First-principles data

With r²SCAN+rVV10, we obtain for aminated m-HfO₂(001) (3.8 bridging NH₂, 3.8 bridging OH per nm²) with adsorbed HF (not dissociated, surface concentration 0.95E14 cm-2) (remark: the surface is metastable, as it has a lower form; at best metastable, as a reacted form is lower in r2SCAN+rVV10) a shortest H_ads–Hf_surf bond distance of 2.75 Å, a min. d(H···O), H-bond with the adsorbed molecule's F-H as the donor of 1.56 Å and a largest F-H bond length change, adsorbed minus free molecule of 0.046 Å.